DFT results

Task: estimate the GGA-PBEsol result for cubic Tl3TaS4 (I-43m) (remark: without LO-TO splitting).
Answer: highest-frequency Γ mode without LO–TO splitting 421 cm-1

Task: estimate the GGA-PBEsol result for tetragonal CuInCl4 (I-4) (remark: without LO-TO splitting).
Answer: highest-frequency Γ mode without LO–TO splitting 307 cm-1

Task: estimate the GGA-PBEsol result for NiSn (P63/mmc) (remark: without LO-TO splitting).
Answer: highest-frequency Γ mode without LO–TO splitting 263 cm-1

Task: estimate the r2SCAN meta-GGA result for tetragonal LaTi2GaC (P4/mmm) (remark: doubtful: the cells may be in different spin or electronic states, so their differences needn't come from the stated change; without LO-TO splitting).
Answer: highest-frequency Γ mode without LO–TO splitting 505 cm-1